Simulation summary

Crystal & Space group & Case & Functional & Result \\
\hline
ordered In0.5Al0.5I2 & No. 11 & - & r²SCAN+rVV10 & lattice parameter along the a axis 7.077 angstrom; b-axis length 11.66 angstrom; length of lattice vector c 12.01 angstrom \\
stannite Cu2HgSnSe4 & I-42m & Pb substituting for Cu, 1 in 8 & r2SCAN meta-GGA & lattice parameter along the a axis 5.967 angstrom; length of lattice vector c 11.65 angstrom; average distance from the dopant site to its 4 nearest neighbors 2.902 angstrom; per-atom volume change ΔV/V_0 5.016 % \\
Ba2MgMoO6 & No. 225 & Au(Mg), 1 out of 4 & r2SCAN meta-GGA & lattice parameter along the a axis 8.172 angstrom; per-atom volume change ΔV/V_0 2.893 % \\
Fr2VBr6 & No. 225 & In(V), 1 out of 4 & r2SCAN meta-GGA & lattice parameter along the a axis 10.96 angstrom; average distance from the dopant site to its 6 nearest neighbors 2.707 angstrom; per-atom volume change ΔV/V_0 1.877 % \\
GaAl2P3 & No. 156 & - & r2SCAN meta-GGA & lattice parameter along the a axis 3.859 angstrom; length of lattice vector c 19.05 angstrom \\
Ca2LaN2 & No. 12 & - & r²SCAN+D3(BJ) & lattice parameter along the a axis 6.342 angstrom; b-axis length 3.660 angstrom; length of lattice vector c 9.647 angstrom; density 3.756 g/cc; mean nearest-neighbor separation 2.482 angstrom; average distance from Ca to its 3 nearest neighbors 2.448 angstrom \\
LaPd4ZnAl2 & R-3m & - & r2SCAN meta-GGA & lattice parameter along the a axis 4.268 angstrom; length of lattice vector c 26.75 angstrom \\
PbMn2Cl6 & No. 162 & - & HSE06 hybrid DFT & lattice parameter along the a axis 6.579 angstrom; length of lattice vector c 6.275 angstrom; density 3.740 g/cc; mean nearest-neighbor separation 2.587 angstrom; shortest interatomic distance 2.545 angstrom \\